Simulation summary

Within r²SCAN, orthorhombic yttrium scandium aluminum nitride YScAlN₃ (#44) ((001) plane strained biaxially by +3.6%, remaining dimensions unchanged) is found to have a ⟨d_NN⟩ of 2.204 Å, a d_min(Sc–first shell) of 2.199 Å and a longest Sc–X distance (X = first-shell neighbor) of 2.420 Å. A sheet of Re3Te2Se2Br (+0.5% biaxial strain in its plane) was studied in GGA-PBE, where its ⟨d_NN⟩ equals 2.577 Å, its thickness d from the bottommost to the topmost atom equals 8.336 Å, its d_min(Br–first shell) equals 2.533 Å and its longest Br–X distance (X = first-shell neighbor) equals 2.533 Å. hexagonal gallium niobium germanide GaNbGe₂ (#186) (lattice parameters set to GaVGe₂ values) was studied in GGA-PBE, where its ⟨d_NN⟩ equals 2.570 Å and its ⟨d⟩ from the Nb site to its 7 NNs equals 2.687 Å. anatase titanium dioxide (#141) (shear strain of +4.5% between the [110] and [001] directions) was studied in GGA-PBEsol, where its ⟨d_NN⟩ equals 1.927 Å, its d_min(O–first shell) equals 1.927 Å and its longest O–X distance (X = first-shell neighbor) equals 1.985 Å. Within GGA-PBEsol, cubic zirconium dioxide (#225) (lattice parameters set to CeO₂ values) is found to have a ⟨d_NN⟩ of 2.337 Å and a ⟨d⟩ from the Zr site to its 8 NNs of 2.337 Å. A 2D form of vanadium disulfide was studied in GGA-PBEsol, where its ⟨d_NN⟩ equals 2.325 Å, its thickness d from the bottommost to the topmost atom equals 2.939 Å, its lattice parameter along the a axis equals 3.120 Å and its ⟨d⟩ from the V site to its 6 NNs equals 2.325 Å. D8m pentamolybdenum trisilicide ((001) plane strained biaxially by +1%, remaining dimensions unchanged) was studied in GGA-PBE, where its ⟨d_NN⟩ equals 2.537 Å, its d_min(Mo–first shell) equals 2.457 Å and its longest Mo–X distance (X = first-shell neighbor) equals 3.287 Å. GeSi5N8 (I-4) (+3% biaxial strain in the (110) plane, other dimensions held) was studied in GGA-PBE, where its ⟨d_NN⟩ equals 1.786 Å, its d_min(Si–first shell) equals 1.758 Å and its longest Si–X distance (X = first-shell neighbor) equals 1.818 Å. Within rev-vdW-DF2, hexagonal chromium tantalum sulfide CrTaS₄ (#187) (lattice parameters set to CrTaSe₄ values) is found to have a ⟨d_NN⟩ of 2.432 Å and a ⟨d⟩ from the S site to its 3 NNs of 2.432 Å. Within GGA-PBEsol, CdZnS2 (P3m1) (+3% biaxial strain in the (0001) plane, other dimensions held) is found to have a ⟨d_NN⟩ of 2.423 Å, a d_min(Cd–first shell) of 2.518 Å and a longest Cd–X distance (X = first-shell neighbor) of 2.547 Å. Cr2CN (P-6m2) (-4.5% uniaxial strain along [0001], other dimensions held) was studied in GGA-PBE, where its ⟨d_NN⟩ equals 1.989 Å, its d_min(C–first shell) equals 1.993 Å and its longest C–X distance (X = first-shell neighbor) equals 1.997 Å. Co5Rh (Pmm2) (on the lattice of Ru5Rh) was studied in GGA-PBE, where its ⟨d_NN⟩ equals 2.634 Å and its ⟨d⟩ from the Co site to its 12 NNs equals 2.689 Å.